Relaxed structures from a DFT study of Zn on Ga's site at the As core of the perfect 60° dislocation in GaAs (F-43m)

They can include metastable forms and reference structures, such as a clean host or a free molecule. Learned potentials proposed many of the starting structures, and made any amorphous part.

The defect in the dipole's cell (As288Ga287Zn, charge +1), relaxed in r2SCAN:
576
Lattice="18.9511 -19.7375 -0.8986 22.6495 19.7375 0.508 0 0 16.0337" pbc="T T T"
As 24.823 -0.431 -0.227
As 23.012 -3.705 0.009
Ga 18.33 -2.874 -0.011
Ga 25.322 -2.869 0.013
Ga 23.183 -6.171 0.139
As 16.088 -3.749 0.076
As 20.651 -16.863 0.211
Ga 23.038 -16.033 0.196
As 23.195 -13.561 0.237
As 25.608 -10.268 0.233
Ga 20.932 -9.454 0.221
As 20.875 -6.991 0.159
As 27.958 -6.917 0.206
Ga 16.268 -6.19 0.218
As 30.336 -3.434 0.19
Ga 16.125 -16.039 0.268
As 16.279 -13.584 0.329
Ga 25.557 -12.759 0.254
Ga 18.585 -12.744 0.265
As 18.627 -10.286 0.267
Ga 27.955 -9.437 0.271
Ga 30.3 -5.991 0.273
Ga 14.072 -9.481 0.384
As 14.012 -7.059 0.385
Ga 11.644 -3.017 0.41
As 11.136 -0.651 0.396
As 11.788 -10.29 0.513
Ga 32.876 -2.741 0.497
Ga 9.476 -6.362 0.62
As 7.164 -7.048 0.727
As 9.467 -3.983 0.748
As 40.42 -0.438 0.669
As 33.501 -0.32 0.743
Ga 35.911 0.442 0.697
As 36.462 2.865 0.841
Ga 5.178 -2.851 0.872
Ga 8.149 0.313 1.044
Ga 1.191 0.439 1.049
Ga 32.142 3.969 1.011
Ga 34.448 7.042 0.963
As 5.711 -0.438 1.062
As 8.821 2.741 1.139
As 29.904 3.111 1.15
As 32.133 6.357 1.065
As 11.314 6.003 1.25
Ga 27.564 7.077 1.245
Ga 29.817 10.283 1.166
Ga 11.344 3.447 1.262
Ga 13.647 6.922 1.326
As 13.656 9.445 1.276
As 27.524 9.497 1.261
Ga 16 10.27 1.35
Ga 25.334 13.592 1.34
Ga 25.448 3.743 1.418
As 18.403 6.152 1.409
As 25.314 6.188 1.357
Ga 20.709 6.981 1.406
As 20.669 9.443 1.378
Ga 22.973 10.281 1.353
As 23.03 12.738 1.382
As 16.063 12.759 1.356
Ga 18.423 13.555 1.398
As 25.51 16.042 1.423
As 14.446 -0.536 1.538
As 16.248 2.836 1.462
As 23.211 2.861 1.509
Ga 18.551 3.686 1.494
As 18.62 16.02 1.462
Ga 20.994 16.862 1.468
Ga 16.675 0.39 1.67
Ga 23.622 0.421 1.735
As 21.362 -0.437 1.75
As 28.274 -0.357 1.776
As 19.513 -3.713 2.016
Ga 21.793 -2.879 1.982
As 26.603 -3.655 2.062
Ga 14.929 -2.916 2.063
Ga 28.949 -2.771 2.122
Ga 30.27 0.904 2.071
Ga 19.541 -16.026 2.221
Ga 22.046 -12.738 2.24
As 22.096 -10.27 2.229
Ga 24.426 -9.451 2.226
As 17.421 -7.012 2.223
As 24.389 -6.973 2.16
Ga 19.701 -6.17 2.154
Ga 26.717 -6.136 2.186
As 17.202 -16.886 2.261
As 19.714 -13.566 2.265
Ga 15.185 -12.732 2.346
As 29.118 -10.317 2.294
Ga 17.487 -9.46 2.274
As 31.476 -6.887 2.308
As 15.203 -10.297 2.375
Ga 12.875 -6.267 2.408
As 12.747 -3.857 2.394
Ga 10.643 -9.521 2.54
Ga 33.853 -6.124 2.455
As 34.013 -3.639 2.508
As 10.616 -7.124 2.597
Ga 36.449 -2.865 2.572
As 36.966 -0.433 2.691
Ga 39.347 0.418 2.68
Ga 6.078 -6.202 2.754
Ga 8.467 -3.084 2.792
Ga 32.571 0.727 2.791
As 6.164 -3.772 2.86
Ga 35.465 3.787 2.864
As 35.543 6.208 2.947
As 2.272 -0.415 3.046
As 33.173 3.083 2.985
As 9.05 -0.719 3.098
Ga 4.655 0.435 3.065
As 5.209 2.863 3.107
Ga 7.659 3.62 3.134
Ga 30.999 7.116 3.092
As 30.967 9.517 3.148
Ga 28.765 3.906 3.171
As 7.761 6.114 3.164
As 28.719 6.312 3.232
Ga 10.14 6.89 3.233
As 12.664 2.708 3.306
Ga 12.487 10.319 3.259
Ga 26.395 10.308 3.28
As 26.429 12.744 3.33
Ga 13.149 0.242 3.422
As 26.6 2.914 3.429
Ga 14.983 3.636 3.423
As 14.876 6.123 3.355
As 21.882 6.16 3.416
Ga 17.203 6.965 3.4
Ga 24.161 7.007 3.365
As 17.179 9.443 3.363
As 24.114 9.457 3.35
Ga 19.507 10.263 3.382
As 19.573 12.729 3.4
Ga 21.902 13.565 3.395
Ga 24.437 16.89 3.44
As 19.765 2.858 3.524
Ga 22.04 3.703 3.498
As 22.1 16.023 3.463
As 17.899 -0.441 3.72
Ga 20.162 0.413 3.715
Ga 27.046 0.498 3.728
As 24.823 -0.431 3.782
As 23.012 -3.705 4.017
Ga 18.334 -2.875 3.999
Ga 25.321 -2.868 4.022
Ga 23.182 -6.169 4.147
As 16.093 -3.751 4.087
As 20.648 -16.862 4.221
Ga 23.031 -16.03 4.216
As 23.193 -13.561 4.247
As 25.608 -10.274 4.24
Ga 20.932 -9.455 4.23
As 20.875 -6.991 4.168
As 27.958 -6.919 4.214
Ga 16.27 -6.192 4.227
As 30.336 -3.435 4.198
Ga 16.125 -16.039 4.277
As 16.279 -13.584 4.338
Ga 25.559 -12.768 4.263
Ga 18.584 -12.744 4.275
As 18.627 -10.286 4.275
Ga 27.955 -9.44 4.279
Ga 30.3 -5.993 4.281
Ga 14.073 -9.483 4.394
As 14.014 -7.061 4.396
Ga 11.646 -3.017 4.416
As 11.141 -0.645 4.392
As 11.789 -10.292 4.521
Ga 32.875 -2.741 4.505
Ga 9.479 -6.368 4.628
As 7.164 -7.049 4.736
As 40.425 -0.437 4.674
Ga 35.909 0.442 4.706
As 9.471 -3.987 4.758
As 33.499 -0.32 4.752
As 36.462 2.865 4.85
Ga 5.176 -2.853 4.888
Ga 32.142 3.968 5.019
Ga 34.448 7.04 4.971
As 5.705 -0.437 5.081
Ga 8.13 0.335 5.077
Ga 1.198 0.439 5.056
As 32.133 6.356 5.074
As 8.821 2.746 5.151
As 29.904 3.111 5.158
Ga 29.817 10.282 5.175
Ga 11.355 3.449 5.276
As 11.314 6.002 5.26
Ga 13.648 6.922 5.336
Ga 27.564 7.077 5.253
As 13.656 9.444 5.284
As 27.524 9.497 5.269
Ga 25.449 3.743 5.427
As 18.404 6.153 5.418
As 25.314 6.188 5.366
Ga 20.709 6.982 5.415
As 20.669 9.444 5.386
Ga 16 10.27 5.358
Ga 22.973 10.282 5.361
As 23.03 12.739 5.391
As 16.064 12.759 5.364
Ga 18.423 13.555 5.406
Ga 25.334 13.591 5.35
As 25.508 16.043 5.433
As 14.448 -0.537 5.549
As 16.251 2.837 5.472
As 23.211 2.861 5.518
Ga 18.553 3.687 5.503
As 18.622 16.02 5.47
Ga 20.996 16.863 5.476
Ga 16.678 0.391 5.676
Ga 23.623 0.422 5.744
As 21.364 -0.437 5.76
As 28.274 -0.357 5.784
As 19.515 -3.714 6.026
Ga 21.794 -2.878 5.991
As 26.602 -3.655 6.07
Ga 14.93 -2.919 6.072
Ga 28.949 -2.771 6.13
Ga 30.269 0.904 6.08
Ga 19.542 -16.027 6.233
As 22.096 -10.27 6.238
Ga 24.426 -9.451 6.232
As 17.422 -7.012 6.233
As 24.389 -6.974 6.167
Ga 19.701 -6.17 6.163
Ga 26.717 -6.136 6.193
As 17.203 -16.886 6.27
As 19.714 -13.566 6.274
Ga 22.046 -12.738 6.252
As 29.118 -10.318 6.303
Ga 17.488 -9.461 6.284
As 31.476 -6.887 6.316
Ga 15.185 -12.733 6.355
As 15.203 -10.298 6.384
Ga 12.874 -6.264 6.416
As 12.745 -3.852 6.404
Ga 10.643 -9.524 6.548
Ga 33.853 -6.124 6.463
As 34.014 -3.639 6.516
As 10.617 -7.127 6.605
Ga 36.45 -2.865 6.579
As 36.967 -0.434 6.698
Ga 39.349 0.418 6.686
Ga 6.078 -6.203 6.764
Ga 8.466 -3.089 6.802
Ga 32.57 0.728 6.801
As 6.163 -3.774 6.872
Ga 35.465 3.787 6.873
As 33.173 3.083 6.993
As 35.542 6.209 6.956
As 9.044 -0.724 7.101
As 2.269 -0.414 7.057
Ga 4.651 0.434 7.09
As 5.209 2.862 7.121
Ga 30.999 7.116 7.1
Ga 7.66 3.616 7.158
Ga 28.765 3.905 7.18
As 7.761 6.111 7.174
As 28.719 6.312 7.24
Ga 10.14 6.889 7.245
As 30.967 9.516 7.157
As 12.666 2.708 7.32
Ga 12.487 10.318 7.268
Ga 26.395 10.308 7.289
As 26.429 12.743 7.339
Ga 13.15 0.241 7.432
As 26.6 2.914 7.437
Ga 14.984 3.637 7.433
As 14.877 6.124 7.365
As 21.882 6.16 7.424
Ga 17.203 6.966 7.408
Ga 24.161 7.007 7.373
As 17.179 9.444 7.372
As 24.113 9.457 7.359
Ga 19.507 10.263 7.39
As 19.572 12.729 7.408
Ga 21.901 13.565 7.404
As 19.765 2.859 7.533
Ga 22.04 3.704 7.506
As 22.1 16.023 7.472
Ga 24.436 16.891 7.452
As 17.898 -0.441 7.728
Ga 20.161 0.413 7.723
Ga 27.046 0.497 7.737
As 24.823 -0.431 7.79
As 23.012 -3.705 8.026
Ga 18.333 -2.875 8.007
Ga 25.322 -2.869 8.03
As 16.092 -3.75 8.097
As 20.651 -16.863 8.231
Ga 23.038 -16.033 8.236
As 25.608 -10.269 8.246
Ga 20.932 -9.454 8.239
As 20.875 -6.991 8.177
As 27.958 -6.917 8.222
Ga 16.269 -6.191 8.235
Ga 23.183 -6.171 8.156
As 30.336 -3.434 8.206
Ga 16.125 -16.039 8.286
As 16.28 -13.584 8.347
As 23.195 -13.562 8.256
Ga 25.558 -12.761 8.271
Ga 18.585 -12.744 8.284
As 18.627 -10.286 8.284
Ga 27.955 -9.437 8.287
Ga 30.3 -5.991 8.289
Ga 14.073 -9.482 8.401
As 14.014 -7.061 8.404
Ga 11.641 -3.013 8.427
As 11.138 -0.639 8.395
As 11.787 -10.29 8.532
Ga 32.876 -2.741 8.513
Ga 9.479 -6.369 8.634
As 7.164 -7.049 8.745
As 40.422 -0.438 8.682
Ga 35.911 0.442 8.713
As 9.47 -3.992 8.766
As 33.501 -0.32 8.76
Ga 5.176 -2.851 8.904
As 36.462 2.865 8.858
Ga 32.142 3.969 9.028
Ga 34.447 7.042 8.981
As 5.708 -0.439 9.096
Ga 8.15 0.309 9.107
Ga 1.193 0.439 9.066
As 32.133 6.357 9.082
As 8.824 2.736 9.167
As 29.904 3.111 9.167
Ga 29.817 10.282 9.183
Ga 11.348 3.447 9.287
As 11.314 6.002 9.27
Ga 13.647 6.923 9.345
Ga 27.564 7.076 9.261
As 13.657 9.445 9.293
As 27.523 9.496 9.278
Ga 25.448 3.743 9.435
As 18.404 6.153 9.427
As 25.314 6.188 9.374
Ga 20.709 6.982 9.423
As 20.669 9.444 9.395
Ga 16 10.27 9.367
Ga 22.973 10.281 9.37
As 23.029 12.738 9.399
As 16.064 12.759 9.373
Ga 18.423 13.555 9.415
Ga 25.333 13.591 9.36
As 25.508 16.041 9.443
As 16.249 2.838 9.482
As 23.211 2.86 9.526
Ga 18.552 3.687 9.511
As 18.621 16.02 9.478
Ga 20.995 16.862 9.485
As 14.446 -0.533 9.56
Ga 16.676 0.392 9.685
As 21.362 -0.437 9.769
As 28.274 -0.357 9.793
Ga 23.622 0.421 9.752
As 19.514 -3.713 10.035
Ga 21.794 -2.879 9.999
As 26.603 -3.655 10.079
Ga 14.925 -2.916 10.08
Ga 28.95 -2.77 10.139
Ga 30.27 0.904 10.088
Ga 19.542 -16.028 10.242
As 22.097 -10.269 10.246
Ga 24.427 -9.452 10.241
As 17.421 -7.012 10.242
As 24.39 -6.974 10.176
Ga 19.701 -6.17 10.172
Ga 26.718 -6.136 10.202
As 17.203 -16.887 10.278
As 19.715 -13.567 10.282
Ga 22.047 -12.738 10.26
As 29.12 -10.312 10.31
Ga 17.487 -9.46 10.292
As 31.477 -6.884 10.324
Ga 15.185 -12.732 10.363
As 15.203 -10.297 10.392
Ga 12.872 -6.263 10.423
As 12.743 -3.853 10.412
Ga 33.854 -6.122 10.472
As 34.014 -3.638 10.525
Ga 10.642 -9.518 10.558
As 10.614 -7.121 10.617
Ga 36.45 -2.864 10.588
As 36.968 -0.433 10.707
Ga 39.349 0.417 10.696
Ga 6.075 -6.201 10.771
Ga 8.465 -3.075 10.803
Ga 32.571 0.728 10.808
As 6.163 -3.777 10.886
Ga 35.465 3.787 10.881
As 33.173 3.084 11.002
As 35.543 6.209 10.964
As 8.979 -0.728 11.15
As 2.265 -0.416 11.061
Ga 4.652 0.42 11.115
As 5.225 2.854 11.132
Ga 30.999 7.117 11.109
Ga 7.683 3.627 11.182
Ga 28.765 3.906 11.188
As 7.763 6.122 11.177
As 28.719 6.313 11.249
As 30.966 9.517 11.166
As 12.658 2.712 11.333
Ga 10.14 6.897 11.254
Ga 12.488 10.322 11.275
Ga 26.394 10.307 11.297
As 26.427 12.741 11.348
Ga 13.127 0.239 11.435
As 26.6 2.915 11.446
Ga 14.975 3.637 11.441
As 14.876 6.125 11.373
As 21.881 6.159 11.433
Ga 17.202 6.965 11.416
Ga 24.161 7.006 11.382
As 17.179 9.444 11.38
As 24.112 9.456 11.367
Ga 19.507 10.263 11.399
As 19.572 12.729 11.417
Ga 21.9 13.564 11.412
As 19.763 2.858 11.542
Ga 22.039 3.703 11.515
As 22.098 16.022 11.48
Ga 24.433 16.891 11.461
As 17.895 -0.441 11.737
Ga 20.158 0.412 11.732
Ga 27.046 0.498 11.745
As 24.823 -0.431 11.799
As 23.012 -3.705 12.034
Ga 18.331 -2.874 12.015
Ga 25.322 -2.869 12.039
As 16.089 -3.749 12.104
As 20.653 -16.865 12.238
Ga 23.041 -16.034 12.233
Ga 20.932 -9.454 12.247
As 20.875 -6.991 12.185
As 27.959 -6.917 12.231
Ga 16.268 -6.19 12.244
Ga 23.183 -6.17 12.164
As 30.336 -3.434 12.215
Ga 16.125 -16.039 12.294
As 23.197 -13.562 12.263
Ga 25.562 -12.763 12.278
Ga 18.585 -12.744 12.292
As 18.627 -10.286 12.292
As 25.609 -10.27 12.256
Ga 27.956 -9.437 12.296
Ga 30.301 -5.991 12.298
As 16.28 -13.584 12.355
Ga 14.072 -9.481 12.41
As 14.012 -7.059 12.412
Ga 11.632 -3.001 12.425
As 11.106 -0.639 12.38
As 11.787 -10.29 12.54
Ga 32.876 -2.74 12.522
Ga 9.475 -6.354 12.647
As 40.423 -0.438 12.691
Ga 35.911 0.442 12.722
As 7.164 -7.047 12.752
As 9.46 -3.976 12.782
As 33.501 -0.32 12.768
Ga 5.161 -2.837 12.907
As 36.462 2.865 12.866
Ga 32.142 3.969 13.036
Ga 34.447 7.043 12.989
As 5.721 -0.457 13.098
Ga 1.197 0.436 13.074
Zn 8.09 0.392 13.097
As 32.133 6.357 13.091
As 8.845 2.748 13.174
As 29.904 3.111 13.175
Ga 29.817 10.284 13.192
Ga 11.317 3.466 13.287
As 11.321 6.017 13.276
Ga 27.564 7.077 13.27
As 13.659 9.452 13.301
As 27.524 9.497 13.286
Ga 25.448 3.743 13.444
As 18.402 6.151 13.435
As 25.314 6.188 13.383
Ga 13.648 6.931 13.352
Ga 20.708 6.98 13.431
As 20.668 9.442 13.404
Ga 16.001 10.273 13.375
Ga 22.972 10.28 13.378
As 23.027 12.736 13.408
As 16.065 12.761 13.381
Ga 18.424 13.556 13.423
Ga 25.33 13.589 13.367
As 16.246 2.837 13.488
As 23.211 2.86 13.535
Ga 18.549 3.685 13.52
As 18.621 16.021 13.487
As 25.504 16.036 13.451
Ga 20.995 16.863 13.493
As 14.434 -0.534 13.563
Ga 16.666 0.39 13.693
As 21.362 -0.437 13.776
As 28.274 -0.357 13.801
Ga 23.622 0.421 13.76
As 19.513 -3.713 14.043
Ga 21.794 -2.879 14.007
As 26.603 -3.655 14.088
Ga 14.921 -2.914 14.087
Ga 28.95 -2.77 14.147
Ga 30.27 0.904 14.097
Ga 19.542 -16.028 14.246
Ga 24.427 -9.451 14.25
As 17.421 -7.012 14.249
As 24.39 -6.974 14.185
Ga 19.701 -6.17 14.18
Ga 26.718 -6.135 14.211
As 17.203 -16.887 14.286
As 19.715 -13.567 14.29
Ga 22.047 -12.737 14.266
As 22.097 -10.269 14.254
As 29.12 -10.311 14.32
Ga 17.487 -9.46 14.3
As 31.477 -6.884 14.334
Ga 15.185 -12.732 14.371
As 15.203 -10.297 14.4
Ga 12.871 -6.259 14.431
As 12.736 -3.848 14.413
Ga 33.854 -6.123 14.48
As 34.014 -3.638 14.533
Ga 10.642 -9.519 14.566
As 10.614 -7.121 14.623
Ga 36.45 -2.864 14.596
As 36.968 -0.434 14.716
Ga 39.349 0.417 14.704
Ga 6.082 -6.192 14.779
Ga 8.474 -3.031 14.826
Ga 32.571 0.728 14.817
As 6.176 -3.765 14.882
Ga 35.465 3.787 14.889
As 33.173 3.084 15.01
As 35.543 6.209 14.972
As 9.09 -0.677 15.086
As 2.26 -0.417 15.078
Ga 4.647 0.421 15.075
As 5.224 2.854 15.13
Ga 7.681 3.633 15.145
Ga 30.999 7.116 15.118
Ga 28.765 3.906 15.197
As 7.762 6.125 15.195
As 30.966 9.517 15.174
As 12.655 2.712 15.325
As 28.719 6.313 15.257
Ga 10.14 6.897 15.258
Ga 12.488 10.322 15.284
Ga 26.396 10.31 15.306
Ga 13.131 0.243 15.447
Ga 14.973 3.635 15.448
As 14.875 6.123 15.38
As 21.882 6.16 15.441
Ga 17.201 6.965 15.425
Ga 24.161 7.008 15.39
As 17.178 9.443 15.388
As 24.114 9.458 15.375
Ga 19.506 10.262 15.407
As 19.571 12.728 15.426
As 26.433 12.746 15.355
Ga 21.9 13.564 15.421
As 19.763 2.858 15.549
As 26.6 2.914 15.454
Ga 22.04 3.703 15.523
As 22.097 16.021 15.49
Ga 24.431 16.89 15.466
As 17.894 -0.441 15.744
Ga 20.158 0.412 15.74
Ga 27.046 0.498 15.754
